Simulation summary

Task: estimate the optB86b-vdW result for CoSeS (No. 31) (without spin polarization) (remark: doubtful: it includes the strain energy of another functional's geometry).
Answer: energy difference ΔE relative to the calculation started from ferromagnetic (FM) order 0.24 meV per Co atom